Simulation summary

Be₇Ni (Fm-3m, no. 225), spin-orbit: if heavy; isotropic Eliashberg theory in r²SCAN; r2SCAN-based isotropic Migdal–Eliashberg critical temperature corrected for spin-orbit interaction where applicable 0.8 K
MoBe₂O₄ (Pnma, no. 62), temperature: 300; DFT (r2SCAN) (remark: without scattering by spins); mean κ_lat at room temperature with no phonon–isotope scattering (r2SCAN phonon BTE) 5.39 W/m-K
gamma-MoBi₂O₆, gap: own, wavelength: 633, height: 127; MPB, on r²SCAN; minimum pitch between two waveguides at 633 nm 646 nm
Be₉CuMn₄LuAs₁₀ (Cm, no. 8); DFT (r2SCAN); density ρ 5.35 g/cm^3; decomposition energy (negative if stable) 44 meV per atom; cohesive energy Ec 3.71 eV per atom
Zn₂TlK₃Si₂Te₈ (P222, no. 16), temperature: 300; Boltzmann equation in r²SCAN; lattice thermal conductivity (κxx + κyy + κzz)/3 at room temperature in r2SCAN 0.42 W/m-K; minimum principal component of κph(300 K) from the BTE at the r²SCAN level 0.22 W/m-K; lattice thermal conductivity anisotropy ratio κ_max/κ_min at room temperature (BTE, r2SCAN) 3.58; average phonon broadening relative to mode frequency at room temperature from the BTE with the r2SCAN functional 5.73 %; relative coherence contribution to the lattice thermal conductivity at room temperature (BTE, r2SCAN) 28.64 %
Bi₃ThYTe (P4/nmm, no. 129), treated as non-magnetic; r²SCAN+rVV10; shear modulus 28.4 GPa; Young's modulus of elasticity 74.8 GPa
NiSr₃O₄ (Pmmm, no. 47); r²SCAN+U; theoretical direct band gap 1.54 eV
Ba₃Ti₃O₁₂B₂ (P-62m, no. 189); DFT (r2SCAN) (remark: without LO-TO splitting); top zone-centre optical mode 1326 cm⁻¹
CrAl₁₉O₃₀ (P1, no. 1); r²SCAN+U; density ρ 4.05 g/cm^3; decomposition energy (negative if stable) 5 meV per atom
GaNbSi (Cmcm, no. 63); DFT (PBEsol); electron-phonon resistivity at 300 K 16.5 micro-ohm cm
NO₂F(112) slab (Cmcm, no. 63); r²SCAN+rVV10; surface energy σ 0.13 J m-2
LaAc2BiThO4Te (P4/nmm); hybrid DFT (HSE06); atomic volume 23.2 Å3/atom
Sc₇Y₆Te₈Se₆ (R-3, no. 148); DFT (r2SCAN); enthalpy of formation -1.63 eV per atom
CsZnVO4·H2O (P1); DFT (r2SCAN); density ρ 3.97 g/cm^3; decomposition energy (negative if stable) 24 meV per atom; cohesive energy Ec 4.49 eV per atom
HfWRe2N6 (Amm2), temperature: 300; Boltzmann equation in r²SCAN (remark: without scattering by electrons); lattice thermal conductivity (κxx + κyy + κzz)/3 at room temperature in r2SCAN 47.7 W/m-K; minimum principal component of κph(300 K) from the BTE at the r²SCAN level 23.34 W/m-K; lattice thermal conductivity anisotropy ratio κ_max/κ_min at room temperature (BTE, r2SCAN) 2.58
SiS₂ (Pna2₁, no. 33); DFT (r2SCAN); net magnetic moment μ 0.00 Bohr magnetons per atom